compound; space group; system; functional; remark; result
SnGeS2Se2; C2; -; PBEsol+D3(BJ); -; electron effective mass 0.25 m₀
PdBeF6(11-20) surface; R-3; 7.2 Å film; SevenNet-0 (machine-learned potential); -; surface energy γ 0.20 J/m2
Zr3CN2; I4/mmm; neutral vacancy on the Zr sublattice (V_Zr) (next to 1 C and 5 N), 30-atom cell; DFT-r2SCAN; -; "average displacement of first-nearest-neighbor atoms away from the defect site 0.140 angstrom; displacement d_max of the most displaced host atom 0.146 angstrom"
Hf3ZrO8; Pmm2; neutral O vacancy (site 3 of 6), 24-atom cell, from the pure elements; DFT-PBEsol; doubtful; formation energy E_f 6.26 eV
lead zirconate titanate 50/50 (Pb2ZrTiO6); Pmm2; neutral vacancy on the O sublattice (V_O) (next to 2 Zr), 30-atom cell, from the pure elements; DFT-PBEsol; -; formation energy E_f 5.19 eV
PtZrGe2(100) surface; Pmn2_1; 8.1 Å film; DFT-r2SCAN; -; workfunction 4.13 eV
AuPt(11-20) surface; P-6m2; 4.2 Å film; DFT-PBE; -; workfunction 5.15 eV
VCoSi; Pnma; (100) surface, 6.0 Å film; DFT-PBE; doubtful; density of electronic states g(E) within roughly 0.2 eV on either side of the Fermi level 0.851 states/eV per atom